Computed values

With HSE06, we obtain for CaCo2Pb2 [I4/mmm] (remark: without LO-TO splitting) a highest-frequency Γ mode without LO–TO splitting of 233 1/cm. Calculations on As4Ta3 [I4/mmm, #139] with MACE-MPA-0 (machine-learned potential) (remark: without LO-TO splitting) yield a highest-frequency Γ mode without LO–TO splitting of 240 1/cm. With r2SCAN, we obtain for Be2Hf [P6/mmm, #191] (+0.75% uniaxial strain along [11-20]) (remark: without LO-TO splitting) a highest-frequency Γ mode without LO–TO splitting of 632 1/cm. With MEAM (force field), we obtain for CoFe4Ni3 [C2] (remark: without LO-TO splitting) a highest-frequency Γ mode without LO–TO splitting of 286 1/cm. Calculations on Zn2SnPbAs4 [Ama2] with SevenNet-0 (machine-learned potential) (remark: without LO-TO splitting) yield a highest-frequency Γ mode without LO–TO splitting of 217 1/cm. Calculations on α-H2O4U with r2SCAN+D3(BJ) (remark: without LO-TO splitting) yield a highest-frequency Γ mode without LO–TO splitting of 3492 1/cm. Calculations on UCdO4 [Cmmm] (+2.4% uniaxial strain along [001], other dimensions held) with r2SCAN (remark: without LO-TO splitting) yield a highest-frequency Γ mode without LO–TO splitting of 708 1/cm. Calculations on N3Ti4 [I4/mmm, #139] with GFN1-xTB (tight binding) (remark: without LO-TO splitting) yield a highest-frequency Γ mode without LO–TO splitting of 346 1/cm. With PET-MAD-S 1.6 (machine-learned potential), we obtain for Ag2Pd4Zn3 [Immm, #71] (remark: without LO-TO splitting) a highest-frequency Γ mode without LO–TO splitting of 207 1/cm. With MACE-MPA-0 (machine-learned potential), we obtain for Ti3Ru2Cu [P-3m1] (remark: without LO-TO splitting) a highest-frequency Γ mode without LO–TO splitting of 248 1/cm. With PET-OMat-S (machine-learned potential), we obtain for Au3In4Ni5 [P3m1, #156] (remark: without LO-TO splitting) a highest-frequency Γ mode without LO–TO splitting of 189 1/cm. Calculations on Ag4Ca5Pd [P4/mmm, #123] with PBEsol (remark: without LO-TO splitting) yield a highest-frequency Γ mode without LO–TO splitting of 219 1/cm. Calculations on Ti5RuFe4 [P4/mmm] with SevenNet-0 (machine-learned potential) (remark: without LO-TO splitting) yield a highest-frequency Γ mode without LO–TO splitting of 293 1/cm. With rVV10, we obtain for C22H12N2O2S [P-1, #2] (at 0.5 GPa) (remark: without LO-TO splitting) a highest-frequency Γ mode without LO–TO splitting of 3183 1/cm. With r2SCAN, we obtain for CrFe5In2 [I4/mmm] (remark: doubtful; without LO-TO splitting) a highest-frequency Γ mode without LO–TO splitting of 253 1/cm. Calculations on BInSb4Sc2 [P-4m2, #115] with PET-OMat-S (machine-learned potential) (remark: without LO-TO splitting) yield a highest-frequency Γ mode without LO–TO splitting of 452 1/cm. Calculations on Pt4W [I4/m, #87] with SevenNet-l3i5 (machine-learned potential) (remark: without LO-TO splitting) yield a highest-frequency Γ mode without LO–TO splitting of 170 1/cm. With SevenNet-l3i5 (machine-learned potential), we obtain for CaInNO [Pca21] (remark: without LO-TO splitting) a highest-frequency Γ mode without LO–TO splitting of 546 1/cm. With PET-OMat-S (machine-learned potential), we obtain for MoSiZr [I4/mmm, #139] (remark: without LO-TO splitting) a highest-frequency Γ mode without LO–TO splitting of 356 1/cm. Calculations on MnNiAl2 [P4/mmm] with r2SCAN (remark: without LO-TO splitting) yield a highest-frequency Γ mode without LO–TO splitting of 323 1/cm. Calculations on O2SrZn [R-3m, #166] with PBEsol (remark: without LO-TO splitting) yield a highest-frequency Γ mode without LO–TO splitting of 752 1/cm. With optB88-vdW, we obtain for Ir2NiSn [P4/mmm, #123] (remark: without LO-TO splitting) a highest-frequency Γ mode without LO–TO splitting of 212 1/cm. With LDA, we obtain for AlMgNbOs [F-43m, #216] (remark: without LO-TO splitting) a highest-frequency Γ mode without LO–TO splitting of 367 1/cm. With PBEsol, we obtain for Al4As6BSb [P3m1, #156] (remark: without LO-TO splitting) a highest-frequency Γ mode without LO–TO splitting of 567 1/cm.